Calculated properties

formula  case  method  remark  free-surface segregation energy from a substitutional site in bulk Al3Sc (negative if bound) (solute on the AlN fracture surface) [eV]
substitutional Ru on the Sc sublattice at the Al<sub>3</sub>Sc(111)/N-terminated wurtzite AlN(000-1) coincidence interface  1.16 nm² of interface per solute atom, surface cell ratio 4:13, relative rotation 13.9°, residual AlN strain 3.2% / 3.2%  DFT (r2SCAN)  not checked against measurements; an idealized interface, with no sites tried inside the AlN; the fracture surfaces are metastable; the conductor would break within itself first; includes a transfer of charge that parted faces wouldn't have  0.76